First-principles data

At the r²SCAN-D4//ωB97X-D3(BJ) level, gaseous ZnMeEt (name: ethyl(methyl)zinc) (remark: this method's mean absolute error is over its lab check's limit) shows a VIE of 8.67 eV.

According to ωB97M-V//ωB97X-D3(BJ), gaseous Si(SH)3 (name: tris(sulfanyl)silicon) (remark: not checked against measurements) has a VIE of 7.66 eV, an adiabatic ionization energy (AIE) of 6.59 eV, an EA (vertical) of 1.47 eV, an adiabatic electron affinity of 2.36 eV and a vertical photodetachment energy of the anion of 3.16 eV.

According to ωB97M-V//ωB97X-D3(BJ), gaseous HfCl3Br (name: bromotrichlorohafnium) (remark: not checked against measurements) has a VIE of 11.28 eV, an adiabatic ionization energy (AIE) of 10.88 eV, an EA (vertical) of 0.69 eV, an adiabatic electron affinity of 1.23 eV and a vertical photodetachment energy of the anion of 2.33 eV.

According to r²SCAN-D4//ωB97X-D3(BJ), gaseous SiHCl2 (name: dichlorosilyl radical) (remark: not checked against measurements) has a VIE of 8.99 eV, an EA (vertical) of 1.25 eV and a vertical photodetachment energy of the anion of 2.82 eV.

At the CCSD(T)//ωB97X-D3(BJ) level, gaseous CHFCl (name: chlorofluoromethyl radical) (remark: not checked against measurements) shows a VIE of 9.20 eV, an EA (vertical) of 0.03 eV and a vertical photodetachment energy of the anion of 2.32 eV.

At the PBE0-D3(BJ)//ωB97X-D3(BJ) level, gaseous SiF(NH2)3 (name: triaminofluorosilane) (remark: not checked against measurements) shows a VIE of 9.23 eV and an adiabatic ionization energy (AIE) of 8.77 eV.

At the r²SCAN-D4//ωB97X-D3(BJ) level, gaseous InCl2(OH) (name: dichloro(hydroxo)indium) (remark: not checked against measurements) shows a VIE of 10.88 eV, an adiabatic ionization energy (AIE) of 10.52 eV, an EA (vertical) of 0.94 eV, an adiabatic electron affinity of 2.20 eV and a vertical photodetachment energy of the anion of 3.18 eV.

According to r²SCAN-D4//ωB97X-D3(BJ), gaseous ZrF4(py) (name: tetrafluoro(pyridine)zirconium) (remark: not checked against measurements) has a VIE of 10.45 eV, an adiabatic IP (cation fragments into a weakly bound complex) of 9.60 eV, an EA (vertical) of 0.53 eV, an adiabatic electron affinity of 1.11 eV and a vertical photodetachment energy of the anion of 1.70 eV.

At the PBE0-D3(BJ)//ωB97X-D3(BJ) level, gaseous Ir(C5Me5)(cod) (name: (1,5-cyclooctadiene)(pentamethylcyclopentadienyl)iridium) (remark: not checked against measurements) shows a VIE of 6.50 eV and an adiabatic ionization energy (AIE) of 6.13 eV.

At the PBE0-D3(BJ)//ωB97X-D3(BJ) level, gaseous NiCl (name: nickel monochloride) (remark: not checked against measurements; not a one-electron transition, so may not be a spectrum's first strong band) shows a VIE of 9.09 eV and an EA (vertical) of 1.41 eV.

According to ωB97M-V//ωB97X-D3(BJ), gaseous GaEt2Cl (name: chlorodiethylgallium) has a VIE of 9.45 eV.

According to r²SCAN-D4//ωB97X-D3(BJ), gaseous Ni(CO)3(thf) (name: tricarbonyl(tetrahydrofuran)nickel) (remark: not checked against measurements; the double hybrid and the other functionals disagree) has a VIE of 7.90 eV and an adiabatic ionization energy (AIE) of 7.46 eV.

At the PBE0-D3(BJ)//ωB97X-D3(BJ) level, gaseous C2F5 (name: pentafluoroethyl radical) (remark: not checked against measurements) shows a VIE of 10.74 eV, an EA (vertical) of 0.61 eV and a vertical photodetachment energy of the anion of 2.72 eV.

According to B2GP-PLYP-D3(BJ)//ωB97X-D3(BJ), gaseous Si2H5(NiPr2) (name: (diisopropylamino)disilane) has a VIE of 7.76 eV and an adiabatic ionization energy (AIE) of 7.45 eV.

According to B2GP-PLYP-D3(BJ)//ωB97X-D3(BJ), gaseous Fe(C4H6)(CO)2 (name: (butadiene)dicarbonyliron) (remark: not checked against measurements; a ground state's spin is unsure; spin-contaminated) has a VIE of 7.73 eV, an adiabatic ionization energy (AIE) of 6.39 eV, an EA (vertical) of 0.74 eV and an adiabatic electron affinity of 1.94 eV.

According to r²SCAN-D4//ωB97X-D3(BJ), gaseous In(NH3) (name: ammineindium) (remark: not checked against measurements) has a VIE of 5.01 eV, an adiabatic ionization energy (AIE) of 5.03 eV, an AEA (anion consists of loosely bound fragments) of 0.30 eV and an E(neutral) − E(anion) at the optimised anion geometry (weakly bound fragments) of 0.60 eV.